Calculated properties

We ran r2SCAN+rVV10 on an S atom (in C2H5S; bonded to C, and to Si of the surface; accepting an H bond from O) of the adsorbed product of the step OH* + EtSH → SEt* + H2O on SiO2(101) (α-cristobalite, single SiOH: 4.9 nm⁻²) (at a coverage of 0.61/nm²) (remark: the product may have lower forms) and found that its d_S-C is 1.85 Å, its r(S_ads–Si_surf) is 2.12 Å, its r(H···A) as hydrogen-bond acceptor from O–H is 2.58 Å and its vertical offset Δz from the highest non-H atom of the pre-adsorption surface is 0.2 Å.

We ran r2SCAN+rVV10 on an S atom (in C6H5S; bonded to C, and to Zr of the surface; accepting an H bond from O) of reacted PhSH (split into C6H5S (on Zr) and H (on O)) on hydroxylated m-ZrO2(-111) slab with 4.5 bridge-bonded OH per nm² of surface (at a coverage of 0.75/nm²) (remark: other products may be lower) and found that its d_S-C is 1.76 Å, its r(S_ads–Zr_surf) is 2.73 Å, its r(H···A) as hydrogen-bond acceptor from O–H is 2.03 Å and its vertical offset Δz from the highest non-H atom of the pre-adsorption surface is 1.5 Å.